First-principles data

wurtzite GaN alloyed with B at 4.17% of the cation sites, (0001) growth plane, +1% biaxial strain, disorder represented by a single quasi-random Ga46B2N48 supercell
functional: r²SCAN+rVV10
cell volume normalised by the number of cation sites: 22.40 Å3
c/a ratio: 1.606
mean dimensionless internal parameter, u: 0.3789
average biaxial film stress σ_f (compressive negative): 4.4 GPa

orthorhombic Pca2₁ HfO2 with Ce on 12.5% of cation sites, the dopants ordered in consecutive neighbouring cation planes perpendicular to the polar phase's a axis, stress-free conditions, Hf28Ce4O64 computational cell, concerted polarization reversal of the whole cell via the tetragonal state
functional: r²SCAN+rVV10
remark: the tetragonal structure is no minimum here, so the path may pass by others
transition-state volume per cation: 34.03 Å3
calculated band gap E_g (at the transition state): 2.50 eV

cerium-doped HfO2 in the polar Pca2_1 phase, Ce on 37.5% of cation sites, zero external stress, single Hf20Ce12O64 SQS cell, concerted ferroelectric switching by O migration across the cation layers via Pbcm
functional: r²SCAN+rVV10
remark: the polar phase is strongly distorted
transition-state volume per cation: 35.45 Å3
calculated band gap E_g (at the transition state): 1.86 eV

polar Pca2₁ ZrO2 with cation-site fractions of 3.12% Gd and 3.12% Ta, zero stress, single Zr30GdTaO64 SQS, homogeneous polarization switching via the tetragonal phase
functional: r²SCAN+rVV10
remark: 4f levels left out
transition-state volume per cation: 34.12 Å3
calculated band gap E_g (at the transition state): 4.36 eV

vacancy-compensated Mg-doped Pca2₁ Hf0.5Zr0.5O2, Mg on 3.12% of cation sites and vacancies on 1.56% of O sites, Zr16Hf15MgO63 SQS (one configuration), (001) film strained biaxially by -2%, collective polarization reversal with role reversal of polar and spacer layers
functional: r²SCAN+rVV10
transition-state volume per cation: 32.58 Å3
calculated band gap E_g (at the transition state): 4.35 eV

polar Pca2₁ ZrO2 with cation-site fractions of 6.25% Y and 6.25% Ta, in-plane lattice fixed to the polar phase's (001) plane at 0% biaxial strain, most stable orientation of this phase, one Zr28Y2Ta2O64 special quasirandom structure
functional: r²SCAN+rVV10
cell volume normalised by the number of cation sites: 34.02 Å3
average biaxial film stress σ_f (compressive negative): 0.0 GPa

strontium-doped tetragonal Hf0.5Zr0.5O2 (space group P42/nmc) with Sr on 6.25% of its cation sites and compensating vacancies on 3.12% of its O sites, in-plane lattice fixed to the polar phase's (001) plane at 0% biaxial strain, most stable orientation of this phase, one Hf15Zr15Sr2O62 special quasirandom structure
functional: r²SCAN+rVV10
remark: the tetragonal cell is distorted, and is tetragonal only on average
cell volume normalised by the number of cation sites: 33.96 Å3
average biaxial film stress σ_f (compressive negative): 0.4 GPa

polar orthorhombic (Pca21) HfO2 with Sc on 3.12% of the cation sites and Nb on 3.12% of the cation sites, stress-free, one quasi-random Hf30ScNbO64 cell
functional: r²SCAN+rVV10
cell volume normalised by the number of cation sites: 33.02 Å3
mean displacement of the anions along the polar axis from the cubic fluorite positions: 0.286 Å

erbium-doped tetragonal Hf0.5Zr0.5O2 (space group P42/nmc) with Er on 6.25% of its cation sites and compensating vacancies on 1.56% of its O sites, in-plane lattice fixed to the polar phase's (001) plane at 0% biaxial strain, most stable orientation of this phase, one Hf15Zr15Er2O63 special quasirandom structure
functional: r²SCAN+rVV10
remark: the tetragonal cell is distorted, and is tetragonal only on average
cell volume normalised by the number of cation sites: 33.84 Å3
average biaxial film stress σ_f (compressive negative): 1.3 GPa

polar orthorhombic (Pca21) ZrO2 with Ba on 3.12% of the cation sites and compensating vacancies on 1.56% of the O sites, (111) film at +3% biaxial strain, one quasi-random Zr31BaO63 cell, uniform polarization reversal with oxygen crossing the cation planes, through Pbcm
functional: r²SCAN+rVV10
transition-state volume per cation: 34.85 Å3
calculated band gap E_g (at the transition state): 3.88 eV

Lu-substituted Al0.75Sc0.25N in the layered hexagonal phase, kept flat, with Lu at 12.5% cation-site occupancy, fully relaxed Al30Sc12Lu6N48 supercell, one special quasi-random structure
functional: r²SCAN+rVV10
cell volume normalised by the number of cation sites: 22.64 Å3
c/a ratio: 1.253

vacancy-compensated Sb-doped Pca2₁ ZrO2, Sb on 12.5% of cation sites and vacancies on 3.12% of O sites, zero external stress, one special quasi-random Zr28Sb4O62 cell, domain-wall-free switching with interchange of the spacer and polar layers
functional: r²SCAN+rVV10
transition-state volume per cation: 34.74 Å3
calculated band gap E_g (at the transition state): 2.46 eV